When a Si dangling bond (backed by three O) near the interface of SiO2 on Si(001) (model 2) (2.6 Å into the amorphous SiO2 from interface 1, total charge 0, reaction: Si• + H2S → Si-SH + H) is calculated with r2SCAN+rVV10 (remark: one path at one site in one model; the bonds that change differ from those named; the released atom ends up bonded, not free; not checked against measurements), the E_TS − E(DB⁰) − E(H₂S, gas) is 0.58 eV and the final-state energy on the reaction path, measured from the unreacted neutral dangling bond and isolated H₂S is -0.60 eV.